Simulation summary

The C$_\text{Si}$–B$_\text{Si}$ complex in β-silicon nitride (charge +1, spin 1, about Cs symmetry, nucleus: N with 1 B at 1.57 Å and 2 Si at 1.73 Å, 2.45 Å from the atom with the most spin, mean of 2 alike) was studied in HSE06, where its spin-up minus spin-down p occupation in the atom's PAW sphere equals 0.068 electrons. The reaction [C4H10O3P]H* + HfCl4 → [C4H10O3P]HfCl3* + HCl at a full inhibitor layer of butylphosphonic acid (bound by BuPO3H2 + OH* → PC4H10O3* + H2O; 3.4 per nm²), less one molecule per cell, on amorphous TiO$_{2}$ film surface with an areal OH density of 4.1/nm² (supercell area 1.46 nm², p$_{gas}$ = 10 Pa) was studied in transition-state theory on r2SCAN+rVV10 (remark: not checked against measurements; an unconfirmed saddle; one patch of a glass that a learned potential made; the reference layer relaxed to a lower form; with estimated vibrations), where its Arrhenius activation energy of the reaction from the adsorbed state at 250 °C equals 0.71 eV, its log10 of the prefactor of the reaction from the adsorbed state in s⁻¹ at 250 °C equals 13.1, its log10 of the rate constant from the adsorbed state in s⁻¹ at 250 °C equals 6.2, its log10 of the back-reaction rate constant in s⁻¹ at 250 °C equals 11.8 and its log10 of the probability of reaction per gas-surface collision at 250 °C equals 0.0.